First-principles data

DFT-PBEsol predicts that V4FeAl2O in P-3m1 has a formation energy of -0.59 eV/atom.
AM05 predicts that AlV₂ in I4/mcm (remark: doubtful) has a formation energy of 0.09 eV/atom.
SevenNet-0 (machine-learned potential) gives Zn₃Cd₂Se₃Te₂ in R3m a formation energy of -0.57 eV/atom.
DFT-r2SCAN predicts that SnAl₂GaPtSc₃Ge in Ima2 has a formation energy of -0.85 eV/atom.
DFT (LDA) predicts that Au5CoCu4Bi2 in Cm (remark: not the ground state; doubtful: it includes the strain energy of another functional's geometry) has a formation energy of 0.18 eV/atom.
DFT-HSE06 gives PNi₂GaO₆ in R3 a formation energy of -1.72 eV/atom.
DFT-PBEsol predicts that Ni₃TiSi₂ in C2/m has a formation energy of -0.68 eV/atom.
MS1 gives PdRuSb in F4̄3m a formation energy of -0.10 eV/atom.